Simulation summary

We ran PBEsol on HSE06 bands on p-type conduction in α-B (R-3m, rhombohedral) (remark: Along at least one direction, the mobility isn't converged; The power factor isn't converged with the carriers' mesh of wavevectors) and found that its effective DOS N_eff (T = 300 K) is 0.70 ×10¹⁹ per cm³, its modelled thermoelectric power at 1 × 10¹⁸ carriers/cm³ and 300 K is 330 μV K⁻¹, its modeled maximum power factor at 300 K is 200 μW/(cm K²), its clamped-ion dielectric permittivity ε(∞) is 8.50 and its static dielectric constant ε0 is 8.7. When p-type conduction in Sb2TeSe2 (R3m, rhombohedral) is calculated with PBEsol on HSE06 bands+SOC (remark: The mobility isn't shown to be converged with the carriers' mesh of wavevectors; Its two meshes differ by a factor of 1.5 or more, so the mobility and what follows from it may be far off; The power factor isn't converged with the carriers' mesh of wavevectors), the effective DOS N_eff (T = 300 K) is 0.65 ×10¹⁹ per cm³, the modelled thermoelectric power at 1 × 10¹⁸ carriers/cm³ and 300 K is 310 μV K⁻¹, the modeled maximum power factor at 300 K is 9.8 μW/(cm K²), the clamped-ion dielectric permittivity ε(∞) is 26.2, the static dielectric constant ε0 is 87.7 and the energy of the highest-frequency phonon mode is 24 meV. We ran PBEsol on HSE06 bands on free carriers (electrons) in rhombohedral YOF (remark: Along at least one direction, the mobility isn't converged; The power factor isn't converged with the carriers' mesh of wavevectors) and found that its effective DOS N_eff (T = 300 K) is 30 ×10¹⁹ per cm³, its modelled thermoelectric power at 1 × 10¹⁸ carriers/cm³ and 300 K is -620 μV K⁻¹, its modeled maximum power factor at 300 K is 7.3 μW/(cm K²), its clamped-ion dielectric permittivity ε(∞) is 3.10, its static dielectric constant ε0 is 13.3 and its energy of the highest-frequency phonon mode is 75 meV. We ran PBEsol on HSE06 bands on free carriers (electrons) in β-YF3 (remark: Along at least one direction, the mobility isn't converged; At their thermal speed the carriers would travel less than 0.5 nm between collisions, so transport in bands, which the calculation assumes, doesn't hold) and found that its effective DOS N_eff (T = 300 K) is 48 ×10¹⁹ per cm³, its modelled thermoelectric power at 1 × 10¹⁸ carriers/cm³ and 300 K is -680 μV K⁻¹, its modeled maximum power factor at 300 K is 2.4 μW/(cm K²), its clamped-ion dielectric permittivity ε(∞) is 2.50, its static dielectric constant ε0 is 11.9 and its energy of the highest-frequency phonon mode is 65 meV. When electrons in Zr3GeO8 (I-42m) is calculated with PBEsol on HSE06 bands+SOC (remark: Along at least one direction, the mobility isn't converged; The power factor isn't converged with the carriers' mesh of wavevectors), the effective DOS N_eff (T = 300 K) is 10 ×10¹⁹ per cm³, the modelled thermoelectric power at 1 × 10¹⁸ carriers/cm³ and 300 K is -570 μV K⁻¹, the clamped-ion dielectric permittivity ε(∞) is 4.50, the static dielectric constant ε0 is 23.9 and the energy of the highest-frequency phonon mode is 99 meV.